Calculated properties

Crystal; Space group; Method; Result
Cd2HgSSe2; P1; DFT (PBEsol); "shear modulus (Hill average) 15.61 GPa; Young's modulus (Hill average) 42.75 GPa; highest zone-centre vibration of the computed cell 272.9 cm⁻¹; energy of mixing from Cd3SSe2 and Hg3SSe2 in the Cc structure 1.611 meV/atom; Poisson's ratio (Hill average) 0.369; longitudinal speed of sound in a polycrystal 3.467 km/s"
IrNb2Ru5; Amm2; PET-MAD-S 1.6 (machine-learned potential); "shear modulus (Hill average) 89.42 GPa; Young's modulus (Hill average) 237.6 GPa; Poisson's ratio (Hill average) 0.329; longitudinal speed of sound in a polycrystal 5.276 km/s; transverse speed of sound in a polycrystal 2.665 km/s; elastic Debye temperature 364.3 K"
Co4PdPt; F-43m; EAM (force field); "shear modulus (Hill average) 74.63 GPa; Young's modulus (Hill average) 200.0 GPa; elastic constant C11 284.3 GPa; elastic constant C12 170.4 GPa; elastic constant C44 89.47 GPa; highest zone-centre vibration of the computed cell 458.1 cm⁻¹"
Cd2Hg2SSe2Te; P1; PET-OMat-S+D3(BJ) (machine-learned potential); "shear modulus (Hill average) 12.50 GPa; Young's modulus (Hill average) 34.39 GPa; Poisson's ratio (Hill average) 0.376; longitudinal speed of sound in a polycrystal 3.075 km/s; transverse speed of sound in a polycrystal 1.373 km/s; elastic Debye temperature 149.2 K"
Cd5S2Se2Te2Zn; Cm; Stillinger-Weber (force field); "shear modulus (Hill average) 29.76 GPa; Young's modulus (Hill average) 75.72 GPa; highest zone-centre vibration of the computed cell 402.1 cm⁻¹; energy of mixing from Cd5ZnSe4Te2 and Cd5ZnS4Te2 in the Cm structure -1.107 meV/atom; Poisson's ratio (Hill average) 0.272; longitudinal speed of sound in a polycrystal 4.155 km/s"
BaCa2Ge2Sr; Pmn21; SevenNet-l3i5+D3(BJ) (machine-learned potential); "shear modulus (Hill average) 15.67 GPa; Young's modulus (Hill average) 41.17 GPa; Poisson's ratio (Hill average) 0.313; longitudinal speed of sound in a polycrystal 3.791 km/s; transverse speed of sound in a polycrystal 1.976 km/s; elastic Debye temperature 209.4 K"
CdLaPd2; R-3m; PET-OMat-S (machine-learned potential); "shear modulus (Hill average) 25.68 GPa; Young's modulus (Hill average) 68.35 GPa; elastic constant C11 117.0 GPa; elastic constant C12 61.12 GPa; elastic constant C13 44.29 GPa; elastic constant C33 85.75 GPa"
CsGeSb; P3m1; PET-MAD-S 1.6+D3(BJ) (machine-learned potential); "shear modulus (Hill average) 16.06 GPa; Young's modulus (Hill average) 39.63 GPa; elastic constant C11 46.61 GPa; elastic constant C12 7.90 GPa; elastic constant C13 17.92 GPa; elastic constant C33 43.07 GPa"
V5W4; P-3m1; PET-MAD-S 1.6 (machine-learned potential); "shear modulus (Hill average) 65.88 GPa; Young's modulus (Hill average) 177.9 GPa; elastic constant C11 284.7 GPa; elastic constant C12 150.7 GPa; elastic constant C13 160.4 GPa; elastic constant C33 272.2 GPa"
As3BiCa2Sr2Zn2; Cm; DFT (PBEsol); "shear modulus (Hill average) 30.42 GPa; Young's modulus (Hill average) 74.66 GPa; highest zone-centre vibration of the computed cell 251.1 cm⁻¹; energy of mixing from SrCaZnAs2 and SrCaZnBi2 in the Cmc21 structure 13.66 meV/atom; Poisson's ratio (Hill average) 0.227; longitudinal speed of sound in a polycrystal 4.034 km/s"
Al5As6In; P-31m; PET-OMAD-S (machine-learned potential); "shear modulus (Hill average) 22.52 GPa; Young's modulus (Hill average) 61.96 GPa; highest zone-centre vibration of the computed cell 329.6 cm⁻¹; energy of mixing from AlAs and InAs in the P63/mmc structure 27.74 meV/atom; Poisson's ratio (Hill average) 0.375; longitudinal speed of sound in a polycrystal 4.698 km/s"
Al4AsIn2P5; P3m1; PET-OMAD-S (machine-learned potential); "shear modulus (Hill average) 35.77 GPa; Young's modulus (Hill average) 92.33 GPa; elastic constant C11 127.7 GPa; elastic constant C12 49.87 GPa; elastic constant C13 41.39 GPa; elastic constant C33 140.9 GPa"
F6K2MgZn; Fm-3m; DFT (PBEsol); "shear modulus (Hill average) 40.45 GPa; Young's modulus (Hill average) 103.0 GPa; elastic constant C11 133.2 GPa; elastic constant C12 46.84 GPa; elastic constant C44 38.75 GPa"
AsBiTe3; P21/m; PET-OMAD-S (machine-learned potential); "shear modulus (Hill average) 11.40 GPa; Young's modulus (Hill average) 29.95 GPa; Poisson's ratio (Hill average) 0.314; longitudinal speed of sound in a polycrystal 2.450 km/s; transverse speed of sound in a polycrystal 1.277 km/s; elastic Debye temperature 134.4 K"
Ta2NbAsN2; Amm2; PET-OMAD-S (machine-learned potential); "shear modulus (Hill average) 146.6 GPa; Young's modulus (Hill average) 369.6 GPa; Poisson's ratio (Hill average) 0.261; longitudinal speed of sound in a polycrystal 6.125 km/s; transverse speed of sound in a polycrystal 3.484 km/s; elastic Debye temperature 493.1 K"
Ga5RuSc; P4/mmm; PET-OMat-S (machine-learned potential); "shear modulus (Hill average) 42.06 GPa; Young's modulus (Hill average) 109.3 GPa; elastic constant C11 151.2 GPa; elastic constant C12 33.79 GPa; elastic constant C13 77.24 GPa; elastic constant C33 144.3 GPa"
AlI6K2Tl; R3; PET-OMat-S (machine-learned potential); "shear modulus (Hill average) 4.32 GPa; Young's modulus (Hill average) 11.54 GPa; elastic constant C11 19.22 GPa; elastic constant C12 12.31 GPa; elastic constant C13 7.80 GPa; elastic constant C33 13.95 GPa"
SSc4Se3; Pm-3m; PET-OMAD-S (machine-learned potential); "shear modulus (Hill average) 44.65 GPa; Young's modulus (Hill average) 115.4 GPa; elastic constant C11 231.9 GPa; elastic constant C12 22.98 GPa; elastic constant C44 23.15 GPa; Poisson's ratio (Hill average) 0.292"
INa2O6Sc; R-3; MACE-MPA-0 (machine-learned potential); "shear modulus (Hill average) 55.16 GPa; Young's modulus (Hill average) 139.8 GPa; elastic constant C11 195.9 GPa; elastic constant C12 59.24 GPa; elastic constant C13 54.11 GPa; elastic constant C33 175.4 GPa"
N3TaW2; Cm; PET-MAD-S 1.6 (machine-learned potential); "shear modulus (Hill average) 141.0 GPa; Young's modulus (Hill average) 366.5 GPa; Poisson's ratio (Hill average) 0.300; longitudinal speed of sound in a polycrystal 5.590 km/s; transverse speed of sound in a polycrystal 2.988 km/s; elastic Debye temperature 455.9 K"
HfTi2In3; P-3m1; PET-OMat-S (machine-learned potential); "shear modulus (Hill average) 17.15 GPa; Young's modulus (Hill average) 48.25 GPa; elastic constant C11 126.4 GPa; elastic constant C12 89.87 GPa; elastic constant C13 41.65 GPa; elastic constant C33 180.8 GPa"
Al3P2As; P3m1; GFN1-xTB (tight binding); "shear modulus (Hill average) 34.44 GPa; Young's modulus (Hill average) 88.65 GPa; elastic constant C11 123.4 GPa; elastic constant C12 46.51 GPa; elastic constant C13 38.40 GPa; elastic constant C33 131.3 GPa"
CrCdInF6; P312; PET-OMat-S (machine-learned potential); "shear modulus (Hill average) 10.27 GPa; Young's modulus (Hill average) 27.63 GPa; elastic constant C11 65.16 GPa; elastic constant C12 41.72 GPa; elastic constant C13 18.96 GPa; elastic constant C33 25.38 GPa"
Bi4KMg4Rb3; I4mm; PBEsol0; "shear modulus (Hill average) 13.53 GPa; Young's modulus (Hill average) 33.55 GPa; highest zone-centre vibration of the computed cell 255.4 cm⁻¹; energy of mixing from RbMgBi and KMgBi in the P4/nmm structure 1.231 meV/atom; Poisson's ratio (Hill average) 0.240; longitudinal speed of sound in a polycrystal 2.824 km/s"
CdSeTe2Zn2; P3m1; DFT (PBEsol); "shear modulus (Hill average) 19.82 GPa; Young's modulus (Hill average) 52.40 GPa; elastic constant C11 76.96 GPa; elastic constant C12 33.40 GPa; elastic constant C13 32.08 GPa"
GePb4Te5; I4/mmm; DFT (PBEsol); "shear modulus (Hill average) 28.51 GPa; Young's modulus (Hill average) 70.76 GPa; elastic constant C11 82.92 GPa; elastic constant C12 50.38 GPa; elastic constant C13 3.18 GPa"
CN3NbW3; P3m1; PET-OMat-S (machine-learned potential); "shear modulus (Hill average) 163.2 GPa; Young's modulus (Hill average) 422.8 GPa; elastic constant C11 604.2 GPa; elastic constant C12 196.8 GPa; elastic constant C13 209.9 GPa; elastic constant C33 657.3 GPa"
W3MoN4; P3m1; PET-OMat-S (machine-learned potential); "shear modulus (Hill average) 77.64 GPa; Young's modulus (Hill average) 213.7 GPa; elastic constant C11 367.0 GPa; elastic constant C12 230.3 GPa; elastic constant C13 197.7 GPa; elastic constant C33 677.1 GPa"
TiPtAl5; P4/mmm; PET-OMAD-S (machine-learned potential); "shear modulus (Hill average) 51.34 GPa; Young's modulus (Hill average) 134.0 GPa; elastic constant C11 194.5 GPa; elastic constant C12 55.61 GPa; elastic constant C13 88.90 GPa; elastic constant C33 173.8 GPa"
Cl2F4K2Ti; C2/m; SevenNet-0+D3(BJ) (machine-learned potential); "shear modulus (Hill average) 9.88 GPa; Young's modulus (Hill average) 25.72 GPa; highest zone-centre vibration of the computed cell 582.5 cm⁻¹; Poisson's ratio (Hill average) 0.302; longitudinal speed of sound in a polycrystal 3.641 km/s; transverse speed of sound in a polycrystal 1.940 km/s"
In4P3Sb; R3m; DFT (PBEsol); "shear modulus (Hill average) 26.78 GPa; Young's modulus (Hill average) 69.63 GPa; elastic constant C11 98.41 GPa; elastic constant C12 40.56 GPa; elastic constant C13 33.87 GPa; elastic constant C33 109.3 GPa"
GeSi3Sn2; I-4m2; PET-OMat-S (machine-learned potential); "shear modulus (Hill average) 38.29 GPa; Young's modulus (Hill average) 93.95 GPa; elastic constant C11 112.5 GPa; elastic constant C12 20.23 GPa; elastic constant C13 39.06 GPa; elastic constant C33 93.92 GPa"